Calculated properties

Q: What does r²SCAN+rVV10 give for a free-standing ZrO₂ slab (parent phase: polar orthorhombic Pca21, orientation: (011), cation layers: 12) (c-axis polarization, per 38 Å² cell: 1 extra OH⁻ on the positive side, 1 extra H⁺ on the negative side) (remark: not checked against measurements)?
A: The out-of-plane distance between metal-ion layers 1 and 2, numbered from the positively poled face is 1.391 Å, the out-of-plane distance between metal-ion layers 2 and 3, numbered from the positively poled face is 1.989 Å, the out-of-plane distance between metal-ion layers 3 and 4, numbered from the positively poled face is 1.740 Å, the out-of-plane distance between metal-ion layers 4 and 5, numbered from the positively poled face is 1.827 Å, the out-of-plane distance between metal-ion layers 5 and 6, numbered from the positively poled face is 1.777 Å and the out-of-plane distance between metal-ion layers 6 and 7, numbered from the positively poled face is 1.802 Å.

Task: estimate the r²SCAN+rVV10 result for a free-standing HfO₂ slab (parent phase: polar orthorhombic Pca21, orientation: (010), cation layers: 4) (without surface passivation, polar axis along [001]) (remark: not checked against measurements; it may have no barrier to the lower form; only metastable).
Answer: mean interplanar spacing of cation planes 1 and 2 over both film surfaces, indexed from each surface inwards 2.243 Å and mean interplanar spacing of cation planes 2 and 3 over both film surfaces, indexed from each surface inwards 2.697 Å

Q: What does r²SCAN+rVV10 give for a free-standing (101) film of 7 cation layers cut from polar orthorhombic (Pca21) Hf0.5Zr0.5O2 (polar axis c, Hf and Zr in alternate planes, bare) (remark: not checked against measurements)?
A: The out-of-plane distance between metal-ion layers 1 and 2, numbered from the positively poled face is 1.360 Å, the out-of-plane distance between metal-ion layers 2 and 3, numbered from the positively poled face is 2.043 Å, the out-of-plane distance between metal-ion layers 3 and 4, numbered from the positively poled face is 1.732 Å, the out-of-plane distance between metal-ion layers 4 and 5, numbered from the positively poled face is 1.877 Å, the out-of-plane distance between metal-ion layers 5 and 6, numbered from the positively poled face is 1.928 Å and the out-of-plane distance between metal-ion layers 6 and 7, numbered from the positively poled face is 1.604 Å.